Calculated properties

| Crystal | System | Functional | Remark | Voronoi spin population of the atom [electrons] |
|---|---|---|---|---|
| elemental silicon | boron substitutional paired with a zinc substitutional, charge 0, spin 1/2, about Cs symmetry, nucleus: Si with 3 Si at 2.32 to 2.36 Å and 1 Zn at 2.42 Å, with the most spin, mean of 2 alike | r2SCAN on HSE06 geometries | the ground state is unsure; probably depends on the cell's size | 0.127 |